{"compound": "x-dicalcium silicate", "space_group": "No. 14", "measured": "Ca2SiO4 (belite): density 3.28 g/cm³", "method": "r2SCAN", "energy above the ground-state hull [meV atom⁻¹]": 16, "cohesive energy [eV per atom]": 6.20, "theoretical density [g cm⁻³]": 2.88}
{"compound": "CaB2O(OH)6·2H2O", "space_group": "No. 2", "system": "conduction electrons", "method": "r2SCAN with spin–orbit coupling", "thermoelectric power at 600 K and a carrier density of 1e+18 cm⁻³ [uV/K]": -508, "thermoelectric power at 600 K and a carrier density of 1e+19 cm⁻³ [uV/K]": -312, "thermoelectric power at 600 K and a carrier density of 1e+20 cm⁻³ [uV/K]": -135}
{"compound": "HfZr2B6", "space_group": "No. 191", "method": "r2SCAN", "Drude plasma energy [eV]": 4.6, "⟨v_F²⟩^(1/2) [×10⁶ m/s]": 0.96, "logarithmic moment ωln of the Eliashberg function [meV]": 43, "coupling-weighted RMS phonon energy [meV]": 56, "λ⟨ω²⟩ [meV²]": 410, "λ-weighted median phonon energy [meV]": 33}
{"compound": "Pb2CdO2Cl2", "space_group": "No. 12", "method": "r2SCAN+rVV10 and r2SCAN", "average energy of the polar longitudinal-optic modes [meV]": 32}